Simulation summary

[GGA-PBEsol] delafossite AgInO2, Cd(In), sublattice concentration 1/7: substitution energy = 2.28 eV
[HSE06] tetragonal Ga4GeSb2Te (I-42m), P(Sb), sublattice concentration 1/10: substitution energy = -0.30 eV
[optPBE-vdW] fergusonite YTaO4 (C2/c), Sn(Ta), sublattice concentration 1/4 (remark: doubtful: it includes the strain energy of another functional's geometry): substitution energy = 7.00 eV
[LDA] trigonal In5AlP5Sb (P3m1), Si(P) (site 2 of 5), sublattice concentration 1/15 (remark: doubtful: it includes the strain energy of another functional's geometry): substitution energy = 1.51 eV
[SevenNet-0 (machine-learned potential)] rock-salt SnSe (Fm-3m), Ru(Sn), sublattice concentration 1/16: substitution energy = 1.18 eV
[GGA-PBEsol] In6NPAs4 (Pm), Si substituting for As (site 2 of 4), 1 in 8: substitution energy = 1.37 eV
[rev-vdW-DF2] δ′-NbN (P63/mmc), In substituting for Nb, 1 in 18 (remark: doubtful: it includes the strain energy of another functional's geometry): substitution energy = 5.06 eV
[GGA-PBEsol] orthorhombic RbKPdBr4 (Pmmm), Na(Rb), sublattice concentration 1/8: substitution energy = 0.71 eV
[rMS-RPBEl] CN5H4Cl (Cc), Te substituting for Cl, 1 in 4 (remark: doubtful: it includes the strain energy of another functional's geometry): substitution energy = 2.83 eV
[GGA-PBEsol] double perovskite Ba2ScSbO6, Bi(Sb), sublattice concentration 1/4: substitution energy = 2.68 eV
[r2SCAN+rVV10] sulphotsumoite (Bi3Te2S), B(S), sublattice concentration 1/6 (remark: doubtful): substitution energy = 4.46 eV
[r²SCAN] orthorhombic Zr4CoNi3 (Pmm2), Hf(Zr) (next to 4 Co and 3 Ni), sublattice concentration 1/16: substitution energy = -0.07 eV
[vdW-DF2] Hf2Cu2Ga (P4/mbm), Sn substituting for Ga, 1 in 6 (remark: doubtful: it includes the strain energy of another functional's geometry): substitution energy = 0.30 eV
[HSE06] orthorhombic BaMgTe2O7 (Ama2), Sr(Ba), sublattice concentration 1/4 (remark: doubtful: it includes the strain energy of another functional's geometry): substitution energy = 0.28 eV
[PET-OMAD-S+D3(BJ) (machine-learned potential)] stannite Cu2HgSiTe4 (I-42m), Pt substituting for Cu, 1 in 8: substitution energy = 0.62 eV
[GGA-PBEsol] monoclinic Ru3Rh2CoAl6 (C2/m), Pt(Ru) (site 1 of 2), sublattice concentration 1/6: substitution energy = -1.14 eV
[PET-MAD-S 1.6 (machine-learned potential)] monoclinic TaNb4Si3 (C2/c), In(Si) (next to 8 Nb and 2 Si), sublattice concentration 1/12: substitution energy = 2.55 eV
[PET-OMat-S (machine-learned potential)] monoclinic Cd3PCl3 (Pm), Zn(Cd) (site 2 of 3), sublattice concentration 1/12: substitution energy = -0.15 eV
[GGA-PBEsol] orthorhombic Cd2GeAs4 (Pnma), In(Cd), sublattice concentration 1/8 (remark: doubtful): substitution energy = 0.29 eV
[r²SCAN] L12 AuCu3 (Pm-3m), Sb substituting for Au, 1 in 8 (remark: doubtful): substitution energy = 0.74 eV
[SOGGA] InGaAsSb (P-4m2), Se substituting for As (next to 4 Ga), 1 in 8 (remark: doubtful: it includes the strain energy of another functional's geometry): substitution energy = -0.13 eV
[r²SCAN] cubic CaAgZn4 (F-43m), Zr(Ca), sublattice concentration 1/4 (remark: doubtful): substitution energy = 0.27 eV
[r2SCAN+rVV10] Mo3VS3Te5 (P1), Ta substituting for Mo (site 1 of 3), 1 in 6: substitution energy = -0.77 eV
[SevenNet-l3i5 (machine-learned potential)] monoclinic Sc3GaN4 (C2/m), Si(Ga), sublattice concentration 1/4: substitution energy = -0.47 eV